Calculated properties

Crystal	Space group	System	Method	Remark	Result
phosphorus incorporated at one Si lattice site 5.3 Å beneath the ZrSi2(021) surface (Si-terminated)	-	axes c < a < b	RPBE on rescaled rev-vdW-DF2 geometries	the same calculation in rev-vdW-DF2 missed its lab check on pure metals	substitution energy (P taken from gaseous PH3 minus 3/2 H2, Si returned to solid Si) -0.10 eV
klockmannite copper monoselenide	P63/mmc	r2SCAN-relaxed structure	LAK + Boltzmann transport with a constant mean free path	the same calculation in r2SCAN missed its lab check; so anisotropic that a polycrystal's value can lie far from the mean	apparent carrier density from the size of the mean Hall coefficient at 295 K 1.09 ×10²² cm⁻³; Hall mobility at 295 K per nm of mean free path 2.34 cm²/(V s)
amorphous In-Ga-Zn oxide (In:Ga:Zn = 3:1:2)	-	11 O atoms (those within 4 Å of the defect) at an O vacancy (charge 0; the missing O was bonded to 1 In, 1 Ga and 2 Zn; nearest metals In at 1.4 Å, Zn at 1.8 Å, Zn at 2.6 Å, Ga at 3.0 Å and Ga at 3.6 Å)	DFT (r2SCAN)	not checked against measurements; a learned potential made the glass	mean initial-state O 1s binding-energy shift (relative to the same atoms without the defect) -0.13 eV
reaction Ru(chd)(CO)2* → Ru(chd)(CO)* + CO* on Ru(10-15)	-	chd: 1,3-cyclohexadiene	harmonic transition-state theory on r2SCAN+rVV10//rev-vdW-DF2	the same calculation in rev-vdW-DF2 missed its lab check on barriers	log10 of the forward rate constant in s⁻¹ (200 °C) 11.6; log10 of the forward rate constant in s⁻¹ (300 °C) 11.9; log10 of the forward rate constant in s⁻¹ (400 °C) 12.0; log10 of the backward rate constant in s⁻¹ (300 °C, per site at unit coverages) 9.8
carbon	Fd-3m	C-H pair (C_{i}–H_{i}), charge 0, spin 1/2, about Cs symmetry, nucleus: C with 3 C at 1.32 to 1.42 Å, part of the defect and with the most spin	r2SCAN on HSE06 geometries	-	net spin on the atom (in its Voronoi cell) 0.671 electrons
amorphous multicomponent oxide with In, Ga and Zn cations in a mole ratio of 2:2:1	-	O atom (bonded to 3 Ga at 1.84 to 1.89 Å), no defects, quench #6	LAK on r2SCAN geometries	such values missed their lab check; a learned potential made the glass	quadrupole coupling C_Q of ¹⁷O 4.39 MHz
bare (110) face of molybdenum	-	reaction [C4H9S]* + Hf(NMe2)4 → NMe2* + [C4H9S]Hf(NMe2)3 (Hf(NMe2)4 = tetrakis(dimethylamido)hafnium) at a full inhibitor layer of butanethiol (bound by BuSH → C4H9S* + ½ H2; 5.9 per nm²), supercell area 1.54 nm², p_gas = 10 Pa	transition-state theory on optB88-vdW//r2SCAN+rVV10	not checked against measurements; an inhibitor lifts off the surface, over an unknown barrier; from a constrained structure, not a true saddle; with estimated vibrations	log10 of the rate constant of the reaction from the adsorbed state in s⁻¹ (250 °C) -54.0
cerium-doped tetragonal-phase ZrO2 (P42/nmc), doping level 6.25% of cation sites	-	+3% biaxial strain relative to the polar phase's (111) plane, lowest-energy orientation for this phase, one Zr30Ce2O64 SQS cell	r2SCAN+rVV10	the tetragonal cell is distorted, and is tetragonal only on average	density 5.983 g/cm³; effective polar phonon frequency 263 cm-1
otherwise H-covered Si(001)-2×1	-	band of the symmetric Si-H stretch of SiH3 bonded to Ge (one mode per cell) at the reacting site after the step SiH3CH3(g) → SiH3* + CH3* (at neighbouring atoms of two dimers in one row (bare Ge and bare Ge)), 2.4 nm² cell	DFT-PBEsol	not checked against measurements; the product may have lower forms	infrared intensity (per cell, field normal to the surface) 24 km/mol
the gas-phase dissociation InEt2Cl → InEtCl + C2H5	-	-	r2SCAN-D4//ωB97X-D3(BJ)	not checked against measurements	bond dissociation energy at 0 K 2.06 eV
RbCu4S3	P4/mmm	r2SCAN-relaxed structure	r2SCAN + Boltzmann transport with a constant mean free path	this method missed its lab check; so anisotropic that a polycrystal's value can lie far from the mean	ordinary weak-field Hall coefficient at 295 K (negative if electron-like) (field along a) 11.1 ×10⁻¹⁰ m³/C; ordinary weak-field Hall coefficient at 295 K (negative if electron-like) (field along c) 7.22 ×10⁻¹⁰ m³/C; ordinary weak-field Hall coefficient at 295 K (negative if electron-like) (averaged over directions) 9.77 ×10⁻¹⁰ m³/C
alpha-aluminium oxide	-	Li at the Al position (LiAl)	DFT (r2SCAN)	-	Bader charge of the Li atom (defect charge -2) 0.89 e